Calculated properties

Calculations on an isolated Au adatom on TiN(111) with O adsorbed at full coverage on the would-be N sites of the next layer with RPBE (remark: the same calculation in r2SCAN+rVV10 missed its lab check on metal adatoms; the adatom is metastable, as it's lower once it enters or rearranges the surface; an idealized termination) yield an adatom adsorption energy, E_ads = E(slab+atom) − E(slab) − E(atom) of -0.047 eV. With transition-state theory on HSE06-D3(BJ)//r2SCAN+rVV10, we obtain for the reaction O-H* + Ru(cymene)(chd) → O-Ru(cymene)(chd·H)* (Ru(cymene)(chd) = (1,3-cyclohexadiene)(p-cymene)ruthenium) at a full inhibitor layer of acetic acid (bound by AcOH + OH* → C2H3O2* + H2O; 0.7 per nm²) on methylated amorphous SiO2 (a model of SiOCH), with 2.8 Si-CH3 and 1.4 OH per nm² (1.45 nm² cell, gas at 10 Pa) (remark: not checked against measurements; from a constrained structure, not a true saddle; one patch of a glass that a learned potential made; the product can fall back, so it assumes a further step that takes 1 s; the slab may have a lower form; with estimated vibrations) a log10 of the net rate per site in s⁻¹ at 150 °C, for this reaction in the absence of competing ones of -18.7, a log10 of the net rate per site in s⁻¹ at 250 °C, for this reaction in the absence of competing ones of -16.0 and a log10 of the net rate per site in s⁻¹ at 350 °C, for this reaction in the absence of competing ones of -15.8.